Hf3S3Se2Te (space group #156), Sb on the Te site (Sb_{Te}), 1 out of 4 by rMS-RPBEl -> density of states within about 0.4 eV of the Fermi level 0.175 states/eV per atom
Ti2TaMn (space group #123), Zr on the Ti site (Zr_{Ti}), 1 out of 16 by hybrid DFT (HSE06) -> density of states within about 0.4 eV of the Fermi level 0.589 states/eV per atom
Ca3Ag2Ga (space group P4/mmm) by r2SCAN+SOC -> density of states within about 0.4 eV of the Fermi level 0.552 states/eV per atom
Pd3NiSi4 (space group #6), Ga on the Si site (Ga_{Si}) (site 2 of 4), 1 out of 16 by MS1 -> density of states within about 0.4 eV of the Fermi level 0.273 states/eV per atom